Simulation summary

r²SCAN+rVV10 gives monoclinic VNb2S4 (Cc, #9) a magnetization M of 0.00 μ_B/atom. r²SCAN+U predicts that Ca2MnPoO6 (P21/m) has a magnetization M of 0.00 μ_B/atom. DFT-PBEsol predicts that monoclinic Mn2Na2Si2O7 (C2, #5) has a magnetization M of 0.00 μ_B/atom. r²SCANh predicts that LuGaTeO6 (P312) has a magnetization M of 0.00 μ_B/atom. DFT-PBE predicts that CsCr2F6 (Fd-3m) has a magnetization M of 0.78 μ_B/atom. DFT-r2SCAN predicts that LiTi3O2N2 (C2/m) has a magnetization M of 0.00 μ_B/atom. HSE06+D3 predicts that orthorhombic NbNCl (Pmmn, #59) has a magnetization M of 0.00 μ_B/atom. DFT-r2SCAN predicts that hexagonal Rh6RuB3 (P63mc, #186) has a magnetization M of 0.00 μ_B/atom. DFT-PBE predicts that cubic TiNi2Si (Fm-3m, #225) has a magnetization M of 0.00 μ_B/atom. DFT-r2SCAN predicts that tetragonal Fe4LiAs4 (P4mm, #99) has a magnetization M of 0.00 μ_B/atom. r²SCAN+rVV10 predicts that monoclinic TaCI (C2/m, #12) has a magnetization M of 0.00 μ_B/atom. DFT-r2SCAN gives EuMg(CO3)2 (R32) (remark: the magnetic order is undecided) a magnetization M of 0.70 μ_B/atom. r²SCAN+rVV10 gives KTaN2 (Pna21) a magnetization M of 0.00 μ_B/atom. DFT-r2SCAN gives rhombohedral V2CuNaO6 (R3, #146) a magnetization M of 0.00 μ_B/atom. DFT-r2SCAN predicts that cubic HgFe4Sb12 (Im-3, #204) has a magnetization M of 0.00 μ_B/atom. DFT-r2SCAN predicts that orthorhombic CoW2B2 (Immm, #71) has a magnetization M of 0.00 μ_B/atom. DFT-r2SCAN predicts that orthorhombic NpLi2Se3 (Cmmm, #65) has a magnetization M of 0.00 μ_B/atom. r²SCAN+rVV10 predicts that Cs4AgI3 (Pm-3m) has a magnetization M of 0.00 μ_B/atom. r²SCAN+U+rVV10 predicts that rhombohedral FeMnLuO4 (R3m, #160) has a magnetization M of 0.00 μ_B/atom. DFT-HSE06 predicts that rhombohedral GaZnYO4 (R3m, #160) has a magnetization M of 0.00 μ_B/atom. DFT-r2SCAN predicts that La2IrSi (Amm2) has a magnetization M of 0.00 μ_B/atom. DFT-r2SCAN predicts that LuPaRh2 (Pmn21) has a magnetization M of 0.00 μ_B/atom. DFT-PBE gives ScRhP (P-62m) a magnetization M of 0.00 μ_B/atom. DFT-PBE predicts that NaZnGe (P63/mmc) has a magnetization M of 0.00 μ_B/atom. DFT-r2SCAN gives trigonal NiNaIO6 (P312, #149) a magnetization M of 0.00 μ_B/atom. DFT-PBE gives scheelite-type TcKO4 (I41/a, #88) a magnetization M of 0.00 μ_B/atom. DFT-r2SCAN predicts that orthorhombic CrLaCaO4 (Aem2, #39) has a magnetization M of 0.00 μ_B/atom. DFT-r2SCAN predicts that trigonal VCuS2 (P31m, #157) has a magnetization M of 0.00 μ_B/atom. DFT-r2SCAN gives triclinic AuCu2LiF8 (P-1, #2) a magnetization M of 0.00 μ_B/atom. DFT-r2SCAN gives La2Pt (P21/c) a magnetization M of 0.00 μ_B/atom. r²SCAN+rVV10 predicts that orthorhombic Cu2BaO3 (Cmmm, #65) has a magnetization M of 0.00 μ_B/atom. r²SCAN+rVV10 gives monoclinic Au2RbBr5Cl2 (C2/c, #15) a magnetization M of 0.00 μ_B/atom.